Within r2SCAN meta-GGA, the C11b WSi2(110) / about 10 Å of melt-quenched TaN / C11b WSi2(110) junction (mean of 3 small-cell samples, bottom→top, close-packed rows parallel) (remark: this method missed its lab check; a learned potential made the glass) is found to have a rigid work of separation at the weakest rigid cut of 3.84 J/m2 and a W_sep (relaxed) at the weakest rigid cut of 2.85 J/m2.

the hcp Ru(0001) / about 15 Å of melt-quenched TaN / hcp Ru(0001) junction (lowest-energy structure of 3 small-cell samples, stack written from bottom to top, close-packed directions parallel) was studied in r2SCAN meta-GGA (remark: this method missed its lab check; a learned potential made the glass), where its rigid work of separation at the weakest rigid cut equals 4.17 J/m2, its W_sep (relaxed) at the weakest rigid cut equals 2.74 J/m2, its unrelaxed separation work between the underlying Ru and the TaN equals 4.17 J/m2 and its unrelaxed Wad, TaN/upper Ru equals 5.45 J/m2.

the fcc Al(111) – a-TaN – fcc Al(111) junction, a-TaN melt-quenched and about 10 Å thick (most stable of 3 small samples, bottom-up order, parallel close-packed rows, the two leads twinned) was studied in RPBE (remark: the same calculation in r2SCAN missed its lab check; a learned potential made the glass; the film is partly ordered), where its rigid work of separation at the weakest rigid cut equals 1.43 J/m2, its unrelaxed separation work between the underlying Al and the TaN equals 3.56 J/m2 and its unrelaxed Wad, TaN/upper Al equals 4.64 J/m2.

Within r2SCAN meta-GGA, cleavage along the (0001) plane of trigonal SiO₂ (P3₁21, #152) (α-quartz type, cleaved between atomic layers 0.54 Å apart, both surfaces O-terminated) (remark: not checked against measurements) is found to have an unrelaxed work of separation (both surfaces combined) of 7.05 J/m2, a σ_max of the rigid traction–separation curve of 56.9 GPa, a separation δ at maximum traction of 0.5 Å and an unrelaxed work of separation per bond broken of 4.60 eV.

Within r2SCAN meta-GGA, the MnP-type NiSi(010) / about 5 Å of melt-quenched TaN / MnP-type NiSi(010) junction (mean of 3 small-cell samples, bottom→top, close-packed rows parallel) (remark: this method missed its lab check; a learned potential made the glass; the film has reacted with the leads) is found to have a rigid work of separation at the weakest rigid cut of 3.67 J/m2 and a W_sep (relaxed) at the weakest rigid cut of 2.42 J/m2.

Within r2SCAN meta-GGA, the fcc Ir(111) – a-TiN – fcc Ir(111) junction, a-TiN melt-quenched and about 10 Å thick (most stable of 3 small sampled cells, bottom-to-top order, close-packed rows aligned, the two electrodes aligned) (remark: this method missed its lab check; a learned potential made the glass; the film is partly ordered) is found to have a rigid work of separation at the weakest rigid cut of 4.12 J/m2, a W_sep (relaxed) at the weakest rigid cut of 3.85 J/m2, an unrelaxed separation work between the underlying Ir and the TiN of 4.54 J/m2 and an unrelaxed Wad, TiN/upper Ir of 5.11 J/m2.

the hcp Ru(0001) / about 10 Å of melt-quenched W₂N / hcp Ru(0001) junction (lowest-energy structure of 3 small-cell samples, stack written from bottom to top, close-packed directions parallel) was studied in RPBE (remark: the same calculation in r2SCAN missed its lab check; a learned potential made the glass), where its rigid work of separation at the weakest rigid cut equals 4.23 J/m2, its W_sep (relaxed) at the weakest rigid cut equals 3.70 J/m2, its unrelaxed separation work between the underlying Ru and the W₂N equals 4.23 J/m2 and its unrelaxed Wad, W₂N/upper Ru equals 4.77 J/m2.

Within DFT (PBEsol), the C54 TiSi2(001) / about 10 Å of melt-quenched TiN / C54 TiSi2(001) junction (the lowest in energy of 3 small samples, listed from the bottom up, close-packed rows parallel, with a the shortest axis and c the longest) (remark: the same calculation in r2SCAN missed its lab check; a learned potential made the glass) is found to have a rigid work of separation at the weakest rigid cut of 3.62 J/m2, a rigid work of separation (between the lower TiSi2 and the TiN) of 3.62 J/m² and a rigid work of separation (between the TiN and the upper TiSi2) of 5.47 J/m².

Within r2SCAN meta-GGA, a melt-quenched W₂N interlayer about 10 Å thick between bcc Mo(110) electrodes (lowest-energy structure of 3 small-cell samples, stack written from bottom to top, close-packed directions parallel) (remark: this method missed its lab check; a learned potential made the glass; the film has reacted with the leads) is found to have a rigid work of separation at the weakest rigid cut of 5.06 J/m2, a W_sep (relaxed) at the weakest rigid cut of 3.84 J/m2, an unrelaxed separation work between the underlying Mo and the W₂N of 5.16 J/m2 and an unrelaxed Wad, W₂N/upper Mo of 5.69 J/m2.

a melt-quenched TiN interlayer about 15 Å thick between bcc Mo(110) electrodes (mean of 3 small-cell samples, bottom→top, close-packed rows parallel) was studied in r2SCAN meta-GGA (remark: this method missed its lab check; a learned potential made the glass), where its rigid work of separation at the weakest rigid cut equals 4.54 J/m2 and its W_sep (relaxed) at the weakest rigid cut equals 3.20 J/m2.

the CsCl-type IrAl(110) / about 10 Å of melt-quenched TiN / CsCl-type IrAl(110) junction (lowest-energy structure of 3 small-cell samples, stack written from bottom to top, close-packed directions parallel) was studied in r2SCAN meta-GGA (remark: this method missed its lab check; a learned potential made the glass), where its rigid work of separation at the weakest rigid cut equals 3.30 J/m2, its W_sep (relaxed) at the weakest rigid cut equals 2.68 J/m2, its rigid work of separation (between the lower IrAl and the TiN) equals 4.06 J/m² and its rigid work of separation (between the TiN and the upper IrAl) equals 3.30 J/m².

the CsCl-type RuAl(110) / about 10 Å of melt-quenched Ta3SiN2 / CsCl-type RuAl(110) junction (mean of 3 small-cell samples, bottom→top, close-packed rows parallel) was studied in r2SCAN meta-GGA (remark: this method missed its lab check; a learned potential made the glass; it has moments that may be an artifact), where its rigid work of separation at the weakest rigid cut equals 4.31 J/m2 and its W_sep (relaxed) at the weakest rigid cut equals 3.07 J/m2.

Within PBEsol on rescaled r2SCAN geometries, cleavage along the (110) plane of tetragonal TiO₂ (P4₂/mnm, #136) (structure type: rutile, bulk interlayer distance at the cut: 0.71 Å, termination: O on each side) (remark: not checked against measurements) is found to have an unrelaxed work of separation (both surfaces combined) of 3.04 J/m2 and a maximum traction under rigid separation (estimated at the r2SCAN peak-traction opening) of 24.7 GPa.

Within PBEsol on rescaled r2SCAN geometries, cleavage along the (100) plane of cubic PbS (Fm-3m, #225) (cleaved between atomic layers 2.99 Å apart, each surface terminated by both Pb and S) (remark: not checked against measurements) is found to have an unrelaxed work of separation (both surfaces combined) of 0.648 J/m2 and a maximum traction under rigid separation (estimated at the r2SCAN peak-traction opening) of 5.25 GPa.

Within r2SCAN meta-GGA, the Si-terminated fluorite NiSi2(111) / about 10 Å of melt-quenched TiN / Si-terminated fluorite NiSi2(111) junction (mean of 3 small samples, listed from the bottom up, close-packed rows parallel, the two leads twinned) (remark: this method missed its lab check; a learned potential made the glass) is found to have a rigid work of separation at the weakest rigid cut of 2.43 J/m2 and a W_sep (relaxed) at the weakest rigid cut of 2.13 J/m2.

Within r2SCAN+rVV10 on r2SCAN geometries, cleavage along the (110) plane of cubic TaC (Fm-3m, #225) (cleaved between atomic layers 1.58 Å apart, each surface terminated by both Ta and C) (remark: not checked against measurements; r2SCAN probably overstates the clean faces' magnetism) is found to have an unrelaxed work of separation (both surfaces combined) of 8.54 J/m2 and a maximum traction under rigid separation (estimated at the r2SCAN peak-traction opening) of 55.2 GPa.

the CsCl-type RuAl(110) / about 10 Å of melt-quenched TiN / CsCl-type RuAl(110) junction (mean of 3 small samples, listed from the bottom up, close-packed rows parallel) was studied in r2SCAN meta-GGA (remark: this method missed its lab check; a learned potential made the glass), where its rigid work of separation at the weakest rigid cut equals 3.62 J/m2 and its W_sep (relaxed) at the weakest rigid cut equals 2.44 J/m2.

Within r2SCAN meta-GGA, the Al-terminated θ-CuAl2(110) / about 5 Å of melt-quenched TaN / Al-terminated θ-CuAl2(110) junction (the lowest in energy of 3 small samples, listed from the bottom up, close-packed rows parallel) (remark: this method missed its lab check; a learned potential made the glass; the film has reacted with the leads) is found to have a rigid work of separation at the weakest rigid cut of 2.47 J/m2, a W_sep (relaxed) at the weakest rigid cut of 2.37 J/m2, a rigid work of separation (between the lower CuAl2 and the TaN) of 3.62 J/m² and a rigid work of separation (between the TaN and the upper CuAl2) of 2.85 J/m².

Within r2SCAN meta-GGA, the B20 CoSi(001) / about 10 Å of melt-quenched TiN / B20 CoSi(001) junction (mean of 3 small-cell samples, bottom→top, close-packed rows parallel) (remark: this method missed its lab check; a learned potential made the glass; the film is partly ordered) is found to have a rigid work of separation at the weakest rigid cut of 3.23 J/m2 and a W_sep (relaxed) at the weakest rigid cut of 2.27 J/m2.

a melt-quenched TiN interlayer about 10 Å thick between bcc W(110) electrodes (lowest-energy structure of 3 small-cell samples, stack written from bottom to top, close-packed directions parallel) was studied in RPBE (remark: the same calculation in r2SCAN missed its lab check; a learned potential made the glass; the film is partly ordered), where its rigid work of separation at the weakest rigid cut equals 4.10 J/m2, its W_sep (relaxed) at the weakest rigid cut equals 2.32 J/m2, its unrelaxed separation work between the underlying W and the TiN equals 6.40 J/m2 and its unrelaxed Wad, TiN/upper W equals 4.73 J/m2.

Within r2SCAN meta-GGA, the bcc W(110) / about 10 Å of melt-quenched TaN / bcc W(110) junction (mean of 3 small samples, listed from the bottom up, close-packed rows parallel) (remark: this method missed its lab check; a learned potential made the glass) is found to have a rigid work of separation at the weakest rigid cut of 4.98 J/m2 and a W_sep (relaxed) at the weakest rigid cut of 3.13 J/m2.

Within RPBE, the L12 Al3Sc(111) / about 5 Å of melt-quenched TaN / L12 Al3Sc(111) junction (most stable of 3 small sampled cells, bottom-to-top order, close-packed rows aligned, the two electrodes aligned) (remark: the same calculation in r2SCAN missed its lab check; a learned potential made the glass; the film has reacted with the leads) is found to have a rigid work of separation at the weakest rigid cut of 2.23 J/m2, a rigid work of separation (between the lower Al3Sc and the TaN) of 3.57 J/m² and a rigid work of separation (between the TaN and the upper Al3Sc) of 3.75 J/m².

Within r2SCAN+rVV10 on r2SCAN geometries, cleavage along the (311) plane of cubic TiC (Fm-3m, #225) (complementary C- and Ti-terminated surfaces, initial interplanar distance 0.65 Å at the cleavage plane) (remark: not checked against measurements; r2SCAN probably overstates the clean faces' magnetism) is found to have an unrelaxed work of separation (both surfaces combined) of 9.42 J/m2 and a maximum traction under rigid separation (estimated at the r2SCAN peak-traction opening) of 53.3 GPa.

the fcc Cu(111) – a-Ta₃SiN₂ – fcc Cu(111) junction, a-Ta₃SiN₂ melt-quenched and about 10 Å thick (most stable of 3 small samples, bottom-up order, parallel close-packed rows, the two leads twinned) was studied in r2SCAN meta-GGA (remark: this method missed its lab check; a learned potential made the glass), where its rigid work of separation at the weakest rigid cut equals 2.78 J/m2, its W_sep (relaxed) at the weakest rigid cut equals 2.29 J/m2, its unrelaxed separation work between the underlying Cu and the Ta₃SiN₂ equals 2.78 J/m2 and its unrelaxed Wad, Ta₃SiN₂/upper Cu equals 3.19 J/m2.